Compound	Space group	System	Functional	Remark	Result	experimental value
HfTi5N6	P-1	-	r2SCAN	-	first-shell Hf bond distance (max.) 2.178 angstrom	-
Co3Sb4O6F6	I-43m	-	PBE+U	-	magnetic moment per atom 0.16 μB per atom	-
PdPt2	P-3m1	with the lattice vectors of PdNi2	PBEsol	-	mean magnitude of the group velocity on the Fermi surface 4.812 10⁵ m/s; intraband plasma frequency ωp (isotropic average) 9.859 eV; Drude ħω_p (ab-plane component) 9.849 eV; c-axis Drude plasma frequency 9.879 eV; orientation-averaged ρλ product 3.419 10⁻¹⁶ Ω m²; ρλ figure of merit for basal-plane transport 3.449 10⁻¹⁶ Ω m²	-
CdHg3SeTe3	Pmm2	-	MACE-MPA-0 (machine-learned potential)	-	shear modulus (VRH average) 13.75 GPa; Young's modulus (Voigt–Reuss–Hill average) 36.56 GPa; isotropic Poisson ratio (VRH) 0.330; longitudinal acoustic velocity (polycrystalline average) 2.799 km s⁻¹; polycrystalline shear wave velocity 1.411 km s⁻¹; Debye temperature derived from elastic moduli 143.5 K	-
SnZn2O3	Cm	-	RPBE	doubtful	harmonic average of the effective mass of holes over crystal directions 3.441 m₀	-
Ba2SrTi3O9	P4/mmm	uniaxially strained by -1.5% along [100]	PBEsol	-	effective mass of electrons 0.56 m₀	-
Cs2PdCl4	P4/mmm	-	PBE	-	lattice constant a 7.601 angstrom; lattice constant c 4.754 angstrom; mass density 3.108 g/cm3; average nearest-neighbor distance ⟨dNN⟩ 2.695 angstrom	a = 7.438, c = 4.656 Å (tetragonal), density = 3.39 g/cm³ (tetragonal)
HfZrCN	R3m	-2.4% biaxial strain parallel to (0001), zero out-of-plane strain	MACE-MPA-0 (machine-learned potential)	-	energy relative to the unstrained structure 31.05 meV per atom; average in-plane stress (σxx + σyy)/2 (tensile > 0) -17.87 GPa	-
ZrSi5N8	Pm	-	PBE	-	harmonic average of the effective mass of holes over crystal directions 1.218 m₀	-
Ca3H2I4	I4/mmm	pressure: 3 GPa	rVV10	-	mean atomic volume 33.0 Å³ per atom	-
TiPtSi	F-43m	uniaxially strained by +0.5% along [001]	PBE	-	calculated bandgap 0.87 eV	-
BaCaTi2O6	P4/mmm	+1.5% biaxial strain in the (001) plane	PET-MAD-S 1.6+D3(BJ) (machine-learned potential)	-	lowest zone-center optical phonon frequency (negative if imaginary) -189.7 cm-1	-